As2 In5 N3 (space group R-3m); HISS; atomic volume: 16 Å3/atom
Pd3In (space group Pm-3m), -0.8% uniaxial strain along [110]; SevenNet-0 (machine-learned potential); atomic volume: 17 Å3/atom
TaAu3 (space group P4/mmm); r2SCAN+rVV10; atomic volume: 17 Å3/atom
Fe4 Hf1 Si3 (space group P4/mmm), -1% biaxial strain in the (001) plane; HSE06 hybrid DFT; atomic volume: 11 Å3/atom
Al1 K1 Se1 Te1 (space group I2_12_12_1), +1.2% uniaxial strain along [010]; HSE06 hybrid DFT; atomic volume: 33 Å3/atom
Al1 As4 Ga6 P3 (space group R3m); r2SCAN meta-GGA; atomic volume: 22 Å3/atom
Mn1 Os5 V4 (space group Amm2); r2SCAN meta-GGA; atomic volume: 13 Å3/atom
dizirconium carbide (Zr2C) (space group P-3m1); HSE06 hybrid DFT; atomic volume: 17 Å3/atom